| Formula | Space group | Theory | Remark | Result |
|---|---|---|---|---|
| trigonal Pt3SnMoSe10 | P3m1 | GFN1-xTB (tight binding) | - | min. optical phonon freq. at Γ (imag. as negative) -114.3 cm^-1 |
| cubic BaLiH3 | Pm-3m | PBEsol+D3(BJ) | - | min. optical phonon freq. at Γ (imag. as negative) 314.7 cm^-1; ⟨ε∞⟩ 5.422; directionally averaged long-wavelength refractive index 2.329; birefringence (ne − no) 0.000 |
| monoclinic Zn3BeSSe3 | Cm | PET-OMat-S (machine-learned potential) | - | min. optical phonon freq. at Γ (imag. as negative) 60.60 cm^-1 |
| monoclinic CoGdC2 | Cc | SevenNet-l3i5 (machine-learned potential) | - | min. optical phonon freq. at Γ (imag. as negative) 85.26 cm^-1 |
| orthorhombic SnCdSeTe | Amm2 | rVV10 | - | min. optical phonon freq. at Γ (imag. as negative) 18.47 cm^-1 |
| monoclinic Sn4Hg4S2Te5Se | P2/m | PET-OMat-S (machine-learned potential) | - | min. optical phonon freq. at Γ (imag. as negative) -56.74 cm^-1 |
| tetragonal RuCr7 | I4/mmm | MACE-MPA-0 (machine-learned potential) | - | min. optical phonon freq. at Γ (imag. as negative) 144.3 cm^-1 |
| Rb3CrO4 | I-42m | CHGNet 0.3.0 (machine-learned potential) | - | min. optical phonon freq. at Γ (imag. as negative) -74.42 cm^-1 |
| tetragonal NbYGe | I4/mmm | PET-MAD-S 1.6 (machine-learned potential) | - | min. optical phonon freq. at Γ (imag. as negative) 115.9 cm^-1 |
| tetragonal Zn2Rh4TiGe | P4/mmm | PET-MAD-S 1.6 (machine-learned potential) | - | min. optical phonon freq. at Γ (imag. as negative) 112.7 cm^-1 |
| orthorhombic H5AsCl2 | Imm2 | HSE06+D3(BJ) | - | min. optical phonon freq. at Γ (imag. as negative) 33.27 cm^-1 |
| monoclinic AlZnCu4 | C2/m | DFT-r2SCAN | doubtful: it relaxed to a cell whose proportions differ from the given one's by over 8% | min. optical phonon freq. at Γ (imag. as negative) 109.8 cm^-1 |